Simulation summary

ordered Mg$_{0.25}$Cd$_{0.75}$S [P$\bar{4}$3m, cubic] / rev-vdW-DF2 / lowest q = 0 optical phonon frequency ν$_{opt}$ (minus sign if imaginary): 47.97 1/cm
WTiC2 [Amm2] / PBEsol / lowest q = 0 optical phonon frequency ν$_{opt}$ (minus sign if imaginary): 145.8 1/cm / electron-phonon coupling constant λ: 0.587 / conduction-electron mean free path at room temperature: 2.549 nm
Zr$_{2}$AuAg [Pmm2, orthorhombic] / PBEsol / lowest q = 0 optical phonon frequency ν$_{opt}$ (minus sign if imaginary): 59.51 1/cm / electron-phonon coupling constant λ: 0.761 / conduction-electron mean free path at room temperature: 2.878 nm
ordered Si$_{0.25}$Ge$_{0.75}$O$_{2}$ [P$\bar{4}$, tetragonal], (001) in-plane biaxial strain of -2.4% / r2SCAN / lowest q = 0 optical phonon frequency ν$_{opt}$ (minus sign if imaginary): 50.19 1/cm
Sr$_{4}$BiTe$_{2}$Br [I4/mmm, tetragonal] / HSE06 / lowest q = 0 optical phonon frequency ν$_{opt}$ (minus sign if imaginary): 45.66 1/cm
AgInTe2 [I-42d], +2.25% uniaxial strain along [110] / PBEsol / lowest q = 0 optical phonon frequency ν$_{opt}$ (minus sign if imaginary): 30.47 1/cm
ordered Ta$_{2.5}$Nb$_{0.5}$C$_{2}$ [P4/m, tetragonal], at a pressure of 6 GPa / HSE06 / lowest q = 0 optical phonon frequency ν$_{opt}$ (minus sign if imaginary): 85.91 1/cm
TaNb$_{2}$Mo$_{2}$Rh [I4mm, tetragonal] / PET-OMAD-S (machine-learned potential) / lowest q = 0 optical phonon frequency ν$_{opt}$ (minus sign if imaginary): 72.13 1/cm
PbO$_{2}$ [C2/m, monoclinic] / r2SCAN / lowest q = 0 optical phonon frequency ν$_{opt}$ (minus sign if imaginary): 75.79 1/cm
inverse perovskite Ti$_{3}$InN / LDA / lowest q = 0 optical phonon frequency ν$_{opt}$ (minus sign if imaginary): 171.9 1/cm
AgHgInS$_{3}$ [Cm, monoclinic] / PET-OMat-S (machine-learned potential) / lowest q = 0 optical phonon frequency ν$_{opt}$ (minus sign if imaginary): 25.14 1/cm
ScZn$_{2}$ [P6/mmm, hexagonal] / r2SCAN / lowest q = 0 optical phonon frequency ν$_{opt}$ (minus sign if imaginary): 119.3 1/cm
SnTiO3 [P21/m] / r2SCAN+rVV10 / lowest q = 0 optical phonon frequency ν$_{opt}$ (minus sign if imaginary): 51.80 1/cm
D03 Cu$_{3}$Al, (111) in-plane biaxial strain of -1% / EAM (force field) / lowest q = 0 optical phonon frequency ν$_{opt}$ (minus sign if imaginary): 159.7 1/cm
Sr$_{2}$In$_{2}$O$_{5}$ [C2/m, monoclinic] / r2SCAN / lowest q = 0 optical phonon frequency ν$_{opt}$ (minus sign if imaginary): 104.3 1/cm / average lattice thermal conductivity at room temperature: 5.836 W m-1 K-1 / isotropic average of the lattice thermal conductivity tensor at room temperature in the absence of isotopic disorder: 5.842 W m-1 K-1
Li$_{2}$LaAlO$_{4}$ [I$\bar{4}$2m, tetragonal], (110) in-plane biaxial strain of +1.6% / PBEsol / lowest q = 0 optical phonon frequency ν$_{opt}$ (minus sign if imaginary): 164.8 1/cm / average high-frequency dielectric constant: 3.836 / long-wavelength index of refraction (isotropic average): 1.959
ordered Mg$_{0.25}$Cd$_{0.5}$Zn$_{0.25}$Te [R3m, rhombohedral] / r2SCAN / lowest q = 0 optical phonon frequency ν$_{opt}$ (minus sign if imaginary): 24.64 1/cm
La2N [P-3m1] / PBEsol / lowest q = 0 optical phonon frequency ν$_{opt}$ (minus sign if imaginary): 93.53 1/cm / basal-plane ρ$_{e}$-ph at room temperature: 29.87 μΩ cm / e-ph resistivity at room temperature (I ∥ c): 42.95 μΩ cm / electron-phonon coupling constant λ: 0.368 / conduction-electron mean free path at room temperature: 5.186 nm
Hf$_{2}$PbC [P6$_{3}$/mmc, hexagonal], (0001) in-plane biaxial strain of -0.75% / PET-MAD-S 1.6 (machine-learned potential) / lowest q = 0 optical phonon frequency ν$_{opt}$ (minus sign if imaginary): 45.33 1/cm
Ca$_{2}$ZnNi$_{2}$ [Immm, orthorhombic], +1.6% biaxial strain parallel to (100), zero out-of-plane strain / SevenNet-l3i5 (machine-learned potential) / lowest q = 0 optical phonon frequency ν$_{opt}$ (minus sign if imaginary): 89.84 1/cm
YLuCuO$_{2}$ [I4mm, tetragonal] / r2SCAN / lowest q = 0 optical phonon frequency ν$_{opt}$ (minus sign if imaginary): 65.69 1/cm
BeZnS$_{2}$ [Pmn2$_{1}$, orthorhombic] / PBEsol / lowest q = 0 optical phonon frequency ν$_{opt}$ (minus sign if imaginary): 86.12 1/cm / average high-frequency dielectric constant: 5.766 / long-wavelength index of refraction (isotropic average): 2.401
SrPbF$_{6}$ [Fm$\bar{3}$m, cubic] / PET-MAD-S 1.6 (machine-learned potential) / lowest q = 0 optical phonon frequency ν$_{opt}$ (minus sign if imaginary): -42.02 1/cm
SrZnC$_{2}$O$_{6}$ [R$\bar{3}$, rhombohedral] / r2SCAN / lowest q = 0 optical phonon frequency ν$_{opt}$ (minus sign if imaginary): 79.06 1/cm / average high-frequency dielectric constant: 2.844 / long-wavelength index of refraction (isotropic average): 1.687 / linear birefringence (e-ray index minus o-ray index): -0.193